Calculated properties

compound & space group & method & result \\
\hline
NbO(PO4) & P4/n & DFT-r2SCAN & energy above the hull (EAH) 0.0 meV atom⁻¹; atomization energy per atom 6.12 eV/atom; density 4.00 g/cc \\
Pt$_3$Pd$_4$P$_2$ & #2 & DFT-r2SCAN & second-order elastic constant C$_{44}$ 24.1 GPa; second-order elastic constant C$_{55}$ 43.7 GPa; second-order elastic constant C$_{66}$ 70.8 GPa; second-order elastic constant C$_{14}$ 5.0 GPa; second-order elastic constant C$_{15}$ -13.6 GPa; second-order elastic constant C$_{16}$ -3.6 GPa \\
Hg3HfSe2Cl6 & P21/c & DFT-HSE06 & calculated VBM–CBM gap 3.98 eV \\
Sn$_2$Ni$_2$Sr & #12 & DFT-r2SCAN & wavelength of the reflectance dip 410 nm; reflectivity at the dip 36 % \\
In$_5$Pd$_4$Ba$_2$ & #69 & DFT-r2SCAN & interband imaginary permittivity ε″ at 3 eV 8.4; interband imaginary permittivity ε″ at 5 eV 4.4 \\
BiN$_2$F$_3$ & #11 & r²SCAN+rVV10 & mean atoms-in-molecules (AIM) charge on Bi 2.24 e; mean atoms-in-molecules (AIM) charge on N 0.00 e; mean atoms-in-molecules (AIM) charge on F -0.75 e \\
Pt$_3$Pd$_{12}$Cr & #123 & DFT-r2SCAN & n(Cr 3d) per atom summed over filled states 4.7; occupied Cr 3d band centre relative to E$_F$ -1.95 eV; n(Pd 4d) per atom summed over filled states 9.3; occupied Pd 4d band centre relative to E$_F$ -2.72 eV; n(Pt 5d) per atom summed over filled states 9.0; occupied Pt 5d band centre relative to E$_F$ -2.95 eV \\
AuYLa$_2$Te$_5$ & #36 & r²SCAN+rVV10 & m$_e$* 0.48 m₀ \\
PdFeBa$_2$O$_6$ & #225 & r²SCAN+U & modulus of rigidity 77.8 GPa; modulus of elasticity 200 GPa; Poisson's ratio ν 0.28; density 6.84 g/cc; bulk modulus B 153 GPa; universal anisotropy index A^U 0.23 \\
C$_4$H$_2$F$_2$N$_2$O$_3$ & #19 & r²SCAN+rVV10 & n(N 2p) per atom summed over filled states 3.9; DOS-weighted average of E − E$_{VBM}$ over occupied N 2p states -5.98 eV; n(F 2p) per atom summed over filled states 5.2; DOS-weighted average of E − E$_{VBM}$ over occupied F 2p states -5.13 eV \\
SrRhIn2Al2 & Pmma & DFT-r2SCAN & EFG tensor eigenvalue V$_{zz}$ for Sr -3.27 ×10²¹ V/m²; Sr quadrupolar asymmetry parameter η$_Q$ 0.99; magnitude of the Sr quadrupole coupling constant 24.1 MHz; highest Sr NQR frequency 3.68 MHz; EFG tensor eigenvalue V$_{zz}$ for Rh -1.22 ×10²¹ V/m²; Rh quadrupolar asymmetry parameter η$_Q$ 0.23 \\
HgNa$_2$F$_4$ & #141 & DFT-HSE06 & calculated VBM–CBM gap 4.11 eV \\